Calculated properties

Ag16Sn7WTe8S16 (Fmm2) (element: Sn) was studied in r2SCAN+rVV10, calibrated, where its δIS(¹¹⁹Sn) equals 1.78 mm/s.